Simulation summary

Cl6K2Sb (P-1)
functional: r²SCAN
V/N: 29.6 Å3/atom

Ba4MnNbO8 (Cmmm)
functional: r²SCAN+U
V/N: 15.9 Å3/atom

potassium tetraselenoantimonate (K3SbSe4) (R3c)
functional: HSEsol
E_form: -0.96 eV atom⁻¹

AsGa2KMn (P4/nmm)
functional: r²SCAN
V/N: 22.1 Å3/atom

Ba3GaH5Si (R3m)
functional: r²SCAN
D_calc: 4.12 g/cm3
energy relative to competing phases: 33 meV/atom
cohesive energy per atom: 3.09 eV atom⁻¹

NiReO4 (C2/m)
functional: r²SCAN
E_form: -1.57 eV atom⁻¹

HMnO4P (C2/c)
functional: r²SCAN+U
maximum magnetic moment on an individual atom: 4.30 μ_B
magnetization: 0.00 T
min(E_non-FM) − E_FM: -5 meV per magnetic atom

La3Lu4O12Y (Pm)
functional: r²SCAN
V/N: 14.3 Å3/atom

AlK2P2Rb (Ibam)
functional: HSEsol
calculated band-gap energy: 1.34 eV

aluminum orthovanadate (AlVO4) (F-43m)
functional: r²SCAN
V/N: 20.9 Å3/atom

Y2Co2I (P63/mmc)
functional: r²SCAN
V/N: 23.4 Å3/atom

RbAuTe2 (P4/mbm)
functional: r²SCAN+rVV10
shear modulus: 11 GPa
Young's modulus (Y): 29 GPa

ZrNBr (Pmmn)
functional: HSE
calculated band-gap energy: 2.89 eV

Bi2ScTe3U3 (P6_3/mcm)
functional: r²SCAN+rVV10, from the Fermi surface
average plasma frequency: 1.68 eV

CuMnO3 (P-1)
functional: r²SCAN+U
E_form: -1.43 eV atom⁻¹

silicon ditelluride (SiTe2) (C222)
functional: r²SCAN+rVV10
E_exfol: 14.1 meV Å⁻²

Rb4CrS4 (P-421c)
functional: GGA-PBE
E_form: -0.99 eV atom⁻¹

AsCuMn4Te3 (P222_1)
functional: r²SCAN+rVV10
magnetic moment: 0.00 μB per atom

CsYZnTe3 (Cmcm)
functional: r²SCAN+rVV10
magnetic moment: 0.00 μB per atom

C2Ta2V (R-3m)
functional: r²SCAN+rVV10
V/N: 11.8 Å3/atom

Ba2Ge (P4_2/mnm)
functional: GGA-PBE
E_form: -0.36 eV atom⁻¹

Be12Nb (I4/mmm)
functional: GGA-PBE
magnetic moment: 0.00 μB per atom

LaLi (Pm-3m)
functional: r²SCAN
magnetic moment: 0.31 μB per atom

AsLi2Na (Fm-3m)
functional: r²SCANh
calculated band-gap energy: 2.08 eV

GaLaMn (P4/nmm)
functional: r²SCAN
D_calc: 6.17 g/cm3
energy relative to competing phases: -7 meV/atom
cohesive energy per atom: 3.80 eV atom⁻¹
total DOS at the Fermi energy: 0.42 per eV per atom

Hf5Ir3 (P6_3/mcm)
functional: r²SCAN
magnetic moment: 0.00 μB per atom

CoGeHf (Pnma)
functional: r²SCAN
V/N: 15.1 Å3/atom

Ba2BiEuO6 (R-3)
functional: HSE
maximum magnetic moment on an individual atom: 5.87 μ_B
magnetization: 0.43 T
min(E_non-FM) − E_FM: 0.0 meV per magnetic atom

Br12K2Pt5 (P-1)
functional: HSE
calculated band-gap energy: 2.23 eV

CoF6Mn (R-3)
functional: GGA-PBE
magnetic moment: 0.00 μB per atom

Br3InSn (R3c)
functional: a fit to the RPA's screening (on r²SCAN's bands)
inverse range of the dielectric screening: 1.13 Å⁻¹

BaReO3 (Pm-3m)
functional: HSE
V/N: 13.1 Å3/atom